Computed values

crystal; space group; case; theory; result
4H-SiC; -; O_i-Mg_Si, 4H polytype, charge +1, spin 1/2, on the quasi-cubic site of Si, about C1 symmetry, nucleus: C with 3 Si at 1.86 to 1.87 Å and 1 Mg at 2.10 Å, with the most spin; hybrid DFT (HSE06); "isotropic ¹³C hyperfine coupling a 49.3 MHz; axial ¹³C hyperfine coupling b (A∥ = a + 2b) 51.6 MHz; net spin on the atom (in its Voronoi cell) 0.542 electrons; net s spin on the atom (in its PAW sphere) 0.017 electrons; net p spin on the atom (in its PAW sphere) 0.291 electrons"
C; Fd-3m; Sn_C-B_C, charge 0, spin 1/2, about C3v symmetry, nucleus: C with 1 B at 1.54 Å, 3 C at 1.54 to 1.55 Å and 1 Sn at 2.56 Å, 1.54 Å from the atom with the most spin, mean of 3 alike; DD-PBE0 on HSE06 geometries; "isotropic ¹³C hyperfine coupling a -6.42 MHz; axial ¹³C hyperfine coupling b (A∥ = a + 2b) 4.16 MHz; net spin on the atom (in its Voronoi cell) 0.030 electrons"